First-principles data

Q: What does DD-PBE0 on HSE06 geometries give for a substitutional Mg impurity at the B site complexed with a substitutional Mg impurity at the B site in BN (F$\bar{4}$3m) (charge -1, spin 1/2, about C2v symmetry, nucleus: B with 4 N at 1.53 to 1.58 Å, 4.05 Å from the atom with the most spin, mean of 2 alike)?
A: The ¹¹B Fermi contact term A$_{iso}$ is -2.20 MHz, the b(¹¹B) (A∥ = a + 2b) is 1.03 MHz, the nuclear quadrupole coupling constant of ¹¹B is -0.37 MHz and the spin-up minus spin-down electron count in the atom's Voronoi cell is 0.003 electrons.